Calculated properties

fcc Cu Σ9 (221)[11̄0] symmetrical tilt grain boundary with C impurity, most stable site, solute coverage of 1 atom per 0.77 nm²
functional: r2SCAN meta-GGA
minimum C-Cu distance from the solute: 1.97 Å
net atomic charge of the C solute (Bader): -1.01 e
Voronoi volume of the C solute: 8.1 Å^3